O vacancy with added 2 H near the interface of SiO2 on Si(001) (model 2), at a depth of 0.8 Å in the Si from interface 1 by hybrid DFT (HSE06) (remark: one site in one model; not checked against measurements) => binding energy (positive if bound) relative to 2 separate atoms of interstitial H 7.0 Å into the Si (Fermi level at the VBM of Si) 1.66 eV, binding energy (positive if bound) relative to 2 separate atoms of interstitial H 7.0 Å into the Si (Fermi level at mid-gap of Si) 2.79 eV, binding energy (positive if bound) relative to 2 separate atoms of interstitial H 7.0 Å into the Si (Fermi level at the CBM of Si) 2.47 eV